First-principles data

compound & space group & case & functional & remark & computed E_g [eV] & lab value \\
\hline
rhombohedral AsISn2 & No. 166 & - & PBE & - & 0.00 & - \\
HfSnO4 & Cmmm & - & LDA & - & 2.00 & - \\
Cd2SeTe & P3m1 & - & LAK & - & 0.87 & - \\
rhombohedral ordered MgS0.6Se0.4 (11-20) & No. 160 & 6.2 Å film & HSE06 & - & 3.83 & - \\
monoclinic ordered W0.25Mo0.75S2 & No. 8 & sheet, 1 layer & HSE06@PBE & - & 2.28 & - \\
tetragonal GeSe4Tl2Zn (100) & No. 121 & 7.9 Å film & HSE06@PBE & - & 1.35 & - \\
monoclinic tin beryllium sulfide SnBeS2 & No. 8 & - & HSE06@PBE & - & 1.93 & - \\
marcasite FeTe2 & Pnnm & (010) surface, 15.4 Å film & PW91 & doubtful & 0.00 & bulk FeTe2 (Pnnm): band gap 0.92 eV (thermal gap) \\